DFT results

According to PBEsol, a neutral missing Cl atom (V_Cl) (site 1 of 2) in KYIn₂Cl₆ (R3, no. 146) (30-atom host supercell, chemical potentials taken from the elemental phases) has a defect formation energy of 3.97 eV.
According to PBEsol, a neutral Ba vacancy in NaBaBO3 (C2/m) (48-atom cell, from the pure elements) has a defect formation energy of 8.34 eV.